First-principles data

Within r2SCAN+rVV10, an unsupported (001) nanosheet comprising 6 cationic layers of orthorhombic Pca21-Hf<sub>0.5</sub>Zr<sub>0.5</sub>O<sub>2</sub> (polar axis c, Hf and Zr in alternate planes, with 1 H2O taken up on each face per 26 Å² cell, faces named by its polarization as cut) (remark: not checked against measurements) is found to have an energy of the parent bulk crystal relative to the bulk monoclinic (P21/c) phase of 39.3 meV per cation.
Within LAK on r2SCAN geometries, a Zn atom (bonded to 4 O; 3.91 Å from the defect) at interstitial H (charge +1; as a hydroxyl; nearest metals Zn at 2.4 Å, Zn at 2.5 Å, Zn at 2.6 Å, In at 2.7 Å and Zn at 2.8 Å) in amorphous In-Zn oxide (In:Zn = 1:3) (remark: such values missed their lab check; a learned potential made the glass; includes a lasting rearrangement of the glass) is found to have a ⁶⁷Zn quadrupolar coupling constant C_Q of 29.2 MHz.